DFT results

LAK on r2SCAN geometries run on non-crystalline InGaZnO4 formed by cooling at 270 kelvin per picosecond, In atom (bonded to 6 O; 2.89 Å from the defect) at interstitial H (charge +1; as a hydroxyl; nearest metals Ga at 2.5 Å, Ga at 2.6 Å, Ga at 2.7 Å, In at 2.8 Å and Zn at 2.8 Å) (remark: such values missed their lab check, which had only other elements; a learned potential made the glass) finished: quadrupole coupling constant C_Q of ¹¹⁵In = -270 MHz
HSE06 on r2SCAN geometries run on amorphous 3:1:1 indium-gallium-zinc oxide, In atom (bonded to 5 O and 1 H; to 5 O without the defect; 1.99 Å from the defect) at an O vacancy holding two H (charge +2; as one H on metal and a hydroxyl; the missing O was bonded to 3 In; nearest metals In at 1.8 Å, In at 2.5 Å, In at 2.7 Å, Zn at 3.3 Å and In at 3.5 Å) (remark: such values missed their lab check, which had only other elements; a learned potential made the glass) finished: quadrupole coupling constant C_Q of ¹¹⁵In = 217 MHz
r2SCAN with semicore states run on amorphous In-Ga-Zn oxide (In:Ga:Zn = 10:1:1), In atom (bonded to 5 O at 2.08 to 2.22 Å), defect-free, quenched sample 3 (remark: such values missed their lab check, which had only other elements; a learned potential made the glass) finished: quadrupole coupling constant C_Q of ¹¹⁵In = 127 MHz
HSE06 on r2SCAN geometries run on amorphous 4:1:1 indium-gallium-zinc oxide, In atom (bonded to 5 O; 3.37 Å from the defect) at interstitial H (charge -1; as H on metal; nearest metals In at 1.8 Å, In at 2.0 Å, In at 2.9 Å, In at 3.0 Å and Ga at 3.0 Å) (remark: such values missed their lab check, which had only other elements; a learned potential made the glass; usually not the lowest form at this charge) finished: quadrupole coupling constant C_Q of ¹¹⁵In = -132 MHz